crystal & symmetry & system & functional & remark & calculated band gap [eV] \\
\hline
Mg$_{2}$Hg$_{4}$SSe$_{5}$ & #156 & - & HSE06 & - & 0.5 \\
Ag12Bi3Sn & P4/mmm & - & BLYP & - & 0.0 \\
Ta$_{3}$MoN$_{2}$ & #156 & - & WC & - & 0.0 \\
Y$_{2}$TaN$_{3}$O & #71 & P = 15 GPa & HSE06 & - & 1.0 \\
Ta$_{3}$W$_{3}$Cr$_{2}$ & #71 & - & r2SCAN & - & 0.0 \\
InGaAl2BP5 & Cm & - & B1WC & - & 1.5 \\
Si$_{2}$H$_{2}$Cl$_{4}$ & #14 & P = 1 GPa & HISS & - & 6.4 \\
ZnHg$_{4}$Se$_{2}$Te$_{3}$ & #12 & - & r2SCAN & - & 0.0 \\
Ca2CdZnSe4 & Fmm2 & - & MS2 & - & 1.9 \\
Ni5Sn & Cmmm & +1% biaxial strain in the (001) plane & PBEsol & - & 0.0 \\
Hf$_{4}$TiS$_{4}$Se$_{6}$ & #156 & - & HSE06 & - & 0.6 \\
CeLuK$_{2}$F$_{8}$ & #123 & - & HSE06 & - & 3.9 \\
NbMoSe$_{4}$ & #51 & - & r2SCAN+D3(BJ) & - & 0.0 \\
C$_{4}$H$_{12}$F$_{4}$O$_{2}$S$_{2}$Sn$_{2}$ & #2 & - & HSE06+D3 & - & 5.2 \\
KH$_{3}$NBr & #4 & - & DD-PBE0 & - & 7.7 \\
CsMg$_{3}$ZnPAs$_{2}$ & #25 & biaxially strained by -0.5% in the (010) plane & GAM & - & 1.1 \\
ScAlGe & #63 & - & HSE06 & - & 0.0 \\
AuCuIn$_{2}$Se$_{2}$Te$_{2}$ & #5 & - & HSE06 & - & 0.3 \\
Mg$_{2}$Cd$_{2}$TeSe$_{3}$ & #1 & - & revM06 & - & 3.8 \\
CdInAlSe$_{4}$ & #82 & at the lattice parameters of MgInAlSe$_{4}$ & HSE06 & - & 2.4 \\
WMo$_{2}$Se$_{2}$Te$_{4}$ & #156 & - & HSE06 & - & 0.9 \\
C$_{52}$H$_{32}$N$_{6}$ & #2 & P = 1 GPa & DD-RSH-CAM & - & 3.4 \\
Ba$_{2}$SrCaS$_{4}$ & #10 & - & B1WC & - & 3.1 \\
Cu$_{4}$Zr$_{2}$Te$_{5}$S & #8 & biaxially strained by +1.5% in the (001) plane & PBEsol & doubtful: the gap is so narrow that the bands may be crossed or inverted & 0.0 \\
BiN$_{2}$F$_{5}$ & #71 & at the lattice parameters of SbN$_{2}$F$_{5}$ & DD-PBE0 & - & 7.5 \\
Ni3Au6Sn2Bi & P3m1 & - & rVV10 & - & 0.0 \\
cubic double perovskite Sr$_{2}$CrTaO$_{6}$ & - & nonmagnetic calculation & PBEsol & - & 0.0 \\
Mg$_{2}$TiSiN$_{4}$ & #31 & - & PBEsol & - & 2.6 \\
BaHfP2 & P4/nmm & - & HSEsol & - & 0.0 \\
Cu$_{2}$ZnSnS$_{2}$Se$_{2}$ & #1 & ordered, space group P1, 67% unlike pairs & HSE06 & - & 1.1 \\
CB$_{4}$Cl$_{6}$O & #160 & [11$\bar{2}$0], [0001] shear strain component = +1.5% & HSE06+D3 & - & 5.4 \\
Zr$_{3}$CuAs & #63 & - & HSE06 & doubtful: it relaxed to a cell whose proportions differ from the given one's by over 8% & 0.0 \\